With r²SCAN+rVV10, we obtain for KSbS2 (C2/c, monoclinic) a bulk elastic modulus of 21 GPa.
With r2SCAN meta-GGA, we obtain for Ca3WInAs5 (Cm, monoclinic) a mass density of 5.24 g/cc, an energy relative to competing phases of 117 meV/atom, a cohesive energy E_c of 3.86 eV/atom and a total DOS at the Fermi energy of 0.14 per eV per atom.
Calculations on Co3N (P6322) with r2SCAN meta-GGA yield a shear modulus μ of 96 GPa and a tensile modulus of 248 GPa.
Calculations on a (100) slab of Ba(O2)3 (C2/c, monoclinic) with r2SCAN meta-GGA yield a surface formation energy of 0.18 J/m².